DFT results

HISS gives the (100) surface of Cd3Zn2S3Se2 (Imm2) (6.0 Å film) (remark: doubtful: it includes the strain energy of another functional's geometry) a surface energy of 0.45 J/m2. r2SCAN+SOC predicts that the (0 0 1) surface plane of cubic barium copper arsenide BaCuAs (P2₁3) (6.6-Å-thick slab) (remark: doubtful: it includes the strain energy of another functional's geometry) has a surface energy of 0.62 J/m2. PBEsol gives the (1 0 0) surface plane of tetragonal titanium tantalum germanide TiTa₂Ge₂ (P4/mbm) (13.4-Å-thick slab) a surface energy of 2.62 J/m2. r2SCAN+SOC predicts that the (1 0 0) surface plane of tetragonal niobium tungsten silicide Nb₂WSi₂ (P4/mbm) (6.6-Å-thick slab) has a surface energy of 2.51 J/m2. r2SCAN gives the (1 0 1) surface plane of tetragonal PdSe (palladium(II) selenide) (P4₂/mmc) (12.7-Å-thick slab) a surface energy of 0.56 J/m2. SOGGA predicts that the (1 0 0) surface plane of tetragonal Rh₂Pd intermetallic (I4/mmm) (4.0-Å-thick slab) (remark: doubtful: it includes the strain energy of another functional's geometry) has a surface energy of 2.66 J/m2. PBEsol predicts that the (1 0 1) surface plane of tetragonal TaIr₂ intermetallic (I4₁/amd) (7.7-Å-thick slab) has a surface energy of 3.51 J/m2. PBEsol gives the (1 0 1) surface plane of tetragonal RbCaCl₃ (rubidium calcium chloride) (P4/mbm) (4.4-Å-thick slab) a surface energy of 0.18 J/m2.